First-principles data

At the SevenNet-l3i5+D3(BJ) (machine-learned potential) level, SnSr2I6 in C2/m, no. 12 shows a lowest optical phonon frequency at Γ (imaginary shown as negative) of 20.50 cm⁻¹.
According to PET-OMat-S (machine-learned potential), Ni4NbTi3 in I4mm, no. 107 has a speed of sound (shear waves, polycrystal) of 2.887 km s⁻¹ and a Debye temperature ΘD from the average sound velocity of 401.8 K.
According to optB88-vdW, Va_Sn^0 in Sn3RhIr2Mg3 in P-62m, no. 189 (periodic cell with 27 atoms) has a N(E) within ~0.4 eV of EF of 0.482 states/eV per atom.
According to HSE06 hybrid DFT, Cd2AgCu3Ge2Se4Te4 in P1, no. 1 has a volume per atom of 26.8 Å^3/atom.
At the HSE06 hybrid DFT level, a (100)-oriented surface of ReCs2FBr5 in I4mm, no. 107 (3.7-Å-thick slab) (remark: not the ground state) shows a mean nearest-neighbor separation of 2.630 Å, a distance between the top and bottom atomic planes of the slab of 3.600 Å and a minimum nearest-neighbour distance of 1.931 Å.
At the r2SCAN+rVV10 level, Va_Te^0 in AgLaSrS2Te in Cmcm, no. 63 (36-atom supercell, elemental reference states) shows an energy of formation of 2.50 eV.
At the r2SCAN meta-GGA level, Va_La^0 (next to 4 Ge and 2 I) in La6Ge3I5 in P-1, no. 2 (periodic cell with 28 atoms) shows a mean radial displacement of the defect's first coordination shell (positive outward) of 0.122 Å and a largest host-atom relaxation distance of 0.223 Å.
At the HSE06 hybrid DFT level, ZnNi2Sc in P4/mmm, no. 123 shows a N(E) within ~0.2 eV of EF of 0.244 states/eV per atom.
According to r2SCAN+rVV10, Ni_Ru in Co3Ru3MoW in P-6m2, no. 187 (1-in-9 replacement) has a N(E) within ~0.4 eV of EF of 0.778 states/eV per atom.
According to DFT (PBEsol), Fe2CsSbP in Cmcm, no. 63 (remark: doubtful: the cell and its end members may not have kept one structure) has a mixing energy relative to CsFe2P2 and CsFe2Sb2 in the I4/mmm structure of 62.50 meV atom⁻¹.
According to r2SCAN meta-GGA, a (100)-oriented surface of GaPt3Fe in C2/c, no. 15 (8.7-Å-thick slab) has a vacuum work function of 5.03 eV.
At the r2SCAN meta-GGA level, the (110) surface of Y2IrNi in Amm2 (8.4 Å film) shows a vacuum work function of 3.49 eV.